[r2SCAN+rVV10] H adsorbed on clean Cu(100), coverage 23.7 nm⁻², 1.01 nm² cell (remark: a rebuilt layer, which a real surface needn't reach; from a provisional projection): pre-modification mean ICOHP of the Cu-Cu back bonds that survive, at surface Cu that becomes bonded to 3 added H = -0.88 eV, mean ICOHP of the intact Cu–Cu back bonds after modification, for surface Cu bonded to 3 added H = -0.65 eV